With rev-vdW-DF2//r²SCAN+rVV10, we obtain for the reaction Ru(tmm)(CO)3 → C7H5O3Ru* + H* (by C-H scission; Ru(tmm)(CO)3 = tricarbonyl(trimethylenemethane)ruthenium) at a full inhibitor layer of methanethiol (bound by MeSH → CH3S* + ½ H2; 6.3 per nm²), less one molecule per cell, on bare ruthenium(0001) (A = 1.57 nm² per cell) (remark: not checked against measurements; other bonds change too; the inhibitors move aside, over an unknown barrier) an energy of the adsorbed products relative to the separated reactants of -0.22 eV.
Calculations on the reaction O-H* + Hf(OMe)4 → O-Hf(OMe)3* + MeOH (first ligand exchange) on hydroxylated α-Al2O3(0001), with 15.3 bridging OH per nm² (1.37 nm² cell) with r²SCAN+rVV10 yield a zero-point energy correction to the activation energy from the adsorbed state of -0.09 eV, a zero-point vibrational energy (ZPVE) correction to the TS energy, relative to the separated reactants of -0.06 eV, a zero-point correction to E_ads before reaction of 0.04 eV and a difference in zero-point energy between the separated products and the separated reactants (products minus reactants) of -0.03 eV.